Calculations on β-MoO₄Zn (-4.5% biaxial strain parallel to (100), zero out-of-plane strain) with PBEsol yield a lowest optical-branch frequency at the BZ center (negative for an imaginary mode) of 121.7 1/cm.